Simulation summary

amorphous SiO2 with 4.1×10¹⁴ OH/cm², reaction [C4H10O2Si]H* + Ru(EtCp)2 → [C4H10O2Si]Ru(EtCp)* + EtCpH (Ru(EtCp)2 = bis(ethylcyclopentadienyl)ruthenium) at a full inhibitor layer of butyltrihydroxysilane (bound by Si(nBu)(OH)3 + H* → SiC4H11O2* + H2O; 2.8 per nm²), lateral cell area 1.45 nm², under 10 Pa of gas; transition-state theory on r2SCAN+rVV10 (remark: not checked against measurements; one patch of a glass that a learned potential made; the slab has a lower form; with estimated vibrations); log10 of the rate constant of desorption of the gaseous product in s⁻¹ (250 °C) 3.5; log10 of the reaction probability per collision (250 °C) -20.1
amorphous Si3N4 with 4.3×10¹⁴ cm⁻² NH2 and 4.3×10¹⁴ cm⁻² NH, reaction N-H* + MoO2Cl2 → N-MoO2Cl* + HCl at a full inhibitor layer of phenol (bound by phenol → C6H5O* + H*; 1.7 per nm²), lateral cell area 1.16 nm², under 10 Pa of gas; transition-state theory on r2SCAN+rVV10 (remark: not checked against measurements; its edge-sharing tetrahedra may be unusually reactive; one patch of a glass that a learned potential made; the slab has a lower form; with estimated vibrations); log10 of the rate constant of desorption of the gaseous product in s⁻¹ (400 °C) 11.7; log10 of the reaction probability per collision (400 °C) -3.4
amorphous TiO2 with 4.1×10¹⁴ OH/cm², reaction C5H13O2Si* + H* → C3H8 + C2H6O2Si* at a full inhibitor layer of trimethoxy(propyl)silane (bound by Si(nPr)(OMe)3 + H* → SiC5H13O2* + CH4O; 2.0 per nm²), 1.46 nm² periodic slab model; transition-state theory on optB88-vdW//r2SCAN+rVV10 (remark: r2SCAN+rVV10 missed its lab check on layers' densities and losses; one patch of a glass that a learned potential made; other bonds change too); log10 of the rate constant of desorption of the gaseous product in s⁻¹ (250 °C) 12.9